Calculated properties

r2SCAN meta-GGA run on KRbLi2Cd2O4 [#8] finished: hole effective mass (harmonic mean over directions) = 1.070 m_0, highest zone-center phonon frequency of the computed cell = 512.1 cm^-1, energy of mixing ΔE_mix (reference states: RbLiCdO2 and KLiCdO2, both in space group P3m1) = 4.507 meV per atom
rVV10 run on tetradymite (Bi2Te2S) finished: lowest zone-center optical phonon frequency (negative if imaginary) = 35.50 cm^-1
SevenNet-l3i5 (machine-learned potential) run on Al4NAs3 [#38], +1.5% biaxial strain in the (001) plane, other dimensions held finished: strain energy per atom = 4.369 meV per atom, ⟨σ_∥⟩ (tension positive) = 2.315 GPa
r2SCAN meta-GGA run on Cs2KLaCl6 [#225] (remark: without LO-TO splitting) finished: highest-frequency Γ mode without LO–TO splitting = 276 cm^-1
HSE06 hybrid DFT run on CdSnZn2Te4 [#12] (remark: without LO-TO splitting) finished: highest-frequency Γ mode without LO–TO splitting = 146 cm^-1
rVV10 run on α-carbon monoxide, at 1.5 GPa finished: average volume per atom = 16.6 Å³/atom
r2SCAN meta-GGA run on Au2SiS3 [Cmc21] finished: ΔH_f = -0.39 eV atom⁻¹
DFT (PBEsol) run on AlGa3CO4 [Cc] finished: average volume per atom = 13.4 Å³/atom